Simulation summary

At the r2SCAN meta-GGA level, the GdAl₂₃GeSi₅O₄₈(201̄) surface [Pm] shows a specific surface energy of 1.31 J m⁻².

At the r2SCAN meta-GGA level, the MgZn₂O₃(130) surface [Immm] shows a specific surface energy of 0.92 J m⁻².